Compound	Symmetry	Case	Functional	Remark	net spin moment [μB per atom]
Co<sub>2</sub>CaAs<sub>2</sub>(101)	I4/mmm	11.2 Å thick film	DFT (LDA)	-	0.0
La2MnGa6	-	(111) film, about 10 Å thick (on the ordered crystal's own axes), with Al for the outermost Ga	DFT (PBEsol)	-	0.2
VO<sub>2</sub> (vanadium(IV) oxide)	-	(100) surface slab, t ≈ 9 Å, outermost O atoms replaced with Se	DFT (PBEsol)	-	0.3
NiClI	R3m	two-dimensional structure, 3-layer stack	hybrid DFT (HSE06)	doubtful: the run may have ended in a false, metastable or unconverged electronic or spin state	0.7
Co<sub>3</sub>NbTa<sub>2</sub>Ge<sub>2</sub>Si	Amm2	-	DFT (PBEsol)	-	0.1
RuFe<sub>3</sub>Cr<sub>4</sub>N<sub>2</sub>	I4/mmm	-	DFT (PBEsol)	doubtful	0.3
PrSbTe	P4/nmm	-	DFT (PBE)	-	0.7
FeLiRb<sub>2</sub>F<sub>6</sub>(11-20)	P-3m1	6.1 Å thick film	DFT (PBEsol)	-	0.5
Mn3Sn	P63/mmc	(0001) surface, 6.5 Å film	DFT (LDA)	-	2.2
YGdN<sub>2</sub>	P4/mmm	-	DFT (PBEsol)	-	1.7
NiMnSeTe(11-20)	P3m1	3.9 Å thick film	DFT (PBEsol)	doubtful	0.8
CuNiCo(110)	I4mm	8.8 Å thick film	DFT (PBE)	-	0.8